Simulation summary

glassy Al24.7Si7.9Ti4.9O62.5; r2SCAN with HSE06's shift (remark: a learned potential made the glass); computed Tauc gap: 4.59 eV; refractive index (633 nm): 1.742
glassy Y19.4Hf10.1La6Ta1.9O62.8; r2SCAN with HSE06's shift (remark: a learned potential made the glass); computed Tauc gap: 5.31 eV; refractive index (633 nm): 2.036
glassy silicon-tellurium-selenium (31 at.% Si, 19 at.% Te and 50 at.% Se); r2SCAN with HSE06's shift (remark: a learned potential made the glass; this method failed a lab check: Tauc gap, between like materials); computed Tauc gap: 1.74 eV
glassy Hf22.1Al7.4La2.8Zr2.8O65; r2SCAN with HSE06's shift (remark: a learned potential made the glass); computed Tauc gap: 5.56 eV; refractive index (633 nm): 2.022
glassy Hf26.4Y6.2La2.1O65.3; r2SCAN with HSE06's shift (remark: a learned potential made the glass); computed Tauc gap: 5.54 eV; refractive index (633 nm): 2.086
glassy Al24.7Si12.7O62.5; r2SCAN with HSE06's shift (remark: a learned potential made the glass); computed Tauc gap: 5.93 eV; refractive index (633 nm): 1.620
glassy germanium-silicon-tellurium-selenium (29 at.% Ge, 24 at.% Si, 31 at.% Te and 16 at.% Se); r2SCAN with HSE06's shift (remark: a learned potential made the glass; this method failed a lab check: Tauc gap, between like materials); computed Tauc gap: 0.825 eV
glassy Si30.1Zn4.9O65; r2SCAN with HSE06's shift (remark: a learned potential made the glass); computed Tauc gap: 5.66 eV; refractive index (633 nm): 1.502
glassy germanium-tellurium-sulfur (43 at.% Ge, 17 at.% Te and 40 at.% S); r2SCAN with HSE06's shift (remark: a learned potential made the glass; this method failed a lab check: Tauc gap, between like materials); computed Tauc gap: 0.929 eV
glassy Al24.7La10.9Hf4.2Y2.1O44.8N13.4; r2SCAN with HSE06's shift (remark: a learned potential made the glass); computed Tauc gap: 4.38 eV; refractive index (633 nm): 1.962
amorphous Si87Ca13 oxynitride with 43% N; r2SCAN with HSE06's shift (remark: a learned potential made the glass); computed Tauc gap: 5.18 eV; refractive index (633 nm): 1.729
glassy Ti18.7Ta6.6Nb5.9O68.8; r2SCAN with HSE06's shift (remark: a learned potential made the glass); computed Tauc gap: 4.09 eV; refractive index (633 nm): 2.335
glassy Si18.2Y11.6B6.5O63.6; r2SCAN with HSE06's shift (remark: a learned potential made the glass); computed Tauc gap: 6.58 eV; refractive index (633 nm): 1.665
glassy germanium-silicon-tellurium (20 at.% Ge, 22 at.% Si and 58 at.% Te); r2SCAN with HSE06's shift (remark: a learned potential made the glass; this method failed a lab check: Tauc gap, between like materials); computed Tauc gap: 0.788 eV
glassy Al29.9Lu6.3Zr3.1O60.6; r2SCAN with HSE06's shift (remark: a learned potential made the glass); computed Tauc gap: 5.56 eV; refractive index (633 nm): 1.774
glassy Bi12.6Pb12.3Te14.6O60.5; r2SCAN with HSE06's shift (remark: a learned potential made the glass); computed Tauc gap: 3.22 eV; refractive index (633 nm): 2.253
glassy Si31.1Mg12.7O19.1N37.1; r2SCAN with HSE06's shift (remark: a learned potential made the glass); computed Tauc gap: 4.81 eV; refractive index (633 nm): 1.889
glassy Al14.8La12.5Hf8Si2.7O62.1; r2SCAN with HSE06's shift (remark: a learned potential made the glass); computed Tauc gap: 5.80 eV; refractive index (633 nm): 1.897
amorphous Hf59Ta34Ge7 oxide; r2SCAN with HSE06's shift (remark: a learned potential made the glass); computed Tauc gap: 5.08 eV; refractive index (633 nm): 2.067
amorphous Zr41Hf23Y20Al16 oxynitride with 35% N; r2SCAN with HSE06's shift (remark: a learned potential made the glass); computed Tauc gap: 3.37 eV; refractive index (633 nm): 2.350
glassy Sc17.8Zr10.9Hf7.6O63.7; r2SCAN with HSE06's shift (remark: a learned potential made the glass); computed Tauc gap: 5.22 eV; refractive index (633 nm): 2.130
amorphous B50Si50 oxynitride with 22% N; r2SCAN with HSE06's shift (remark: a learned potential made the glass); computed Tauc gap: 5.61 eV; refractive index (633 nm): 1.569
glassy germanium-arsenic-selenium (12 at.% Ge, 43 at.% As and 45 at.% Se); r2SCAN with HSE06's shift (remark: a learned potential made the glass; this method failed a lab check: Tauc gap, between like materials); computed Tauc gap: 1.39 eV
glassy Ge22.2Zr7.3Zn3.1Bi2.1O65.3; r2SCAN with HSE06's shift (remark: a learned potential made the glass); computed Tauc gap: 4.69 eV; refractive index (633 nm): 1.849
glassy gallium-antimony-tellurium (19 at.% Ga, 28 at.% Sb and 53 at.% Te); r2SCAN with HSE06's shift (remark: a learned potential made the glass; this method failed a lab check: Tauc gap, between like materials); computed Tauc gap: 0.721 eV
amorphous Al48Zr31La21 oxide; r2SCAN with HSE06's shift (remark: a learned potential made the glass); computed Tauc gap: 5.46 eV; refractive index (633 nm): 1.941
amorphous Ge40Sb29Se31; r2SCAN with HSE06's shift (remark: a learned potential made the glass; this method failed a lab check: Tauc gap, between like materials); computed Tauc gap: 0.440 eV
glassy Si31.3Al7.9Ca2.5O20.4N37.8; r2SCAN with HSE06's shift (remark: a learned potential made the glass); computed Tauc gap: 4.90 eV; refractive index (633 nm): 1.899
glassy Al30.8Ge7.7O61.5; r2SCAN with HSE06's shift (remark: a learned potential made the glass); computed Tauc gap: 4.64 eV; refractive index (633 nm): 1.709
glassy indium-arsenic-antimony-sulfur (13 at.% In, 39 at.% As, 17 at.% Sb and 31 at.% S); r2SCAN with HSE06's shift (remark: a learned potential made the glass; this method failed a lab check: Tauc gap, between like materials); computed Tauc gap: 0.681 eV
glassy Zr16.3Ti10.7Hf3.8Mg3.8O65.4; r2SCAN with HSE06's shift (remark: a learned potential made the glass); computed Tauc gap: 4.30 eV; refractive index (633 nm): 2.224
Hf0.77La0.23O1.15N0.49 glass; r2SCAN with HSE06's shift (remark: a learned potential made the glass); computed Tauc gap: 3.52 eV; refractive index (633 nm): 2.293